Computed values

r2SCAN gives CuNi6O12 (space group I41/amd, No. 141) a B0 of 133 GPa. r2SCAN predicts that Pd6Ga2O9 (space group F222, No. 22) has a volume per atom of 13 A^3/atom.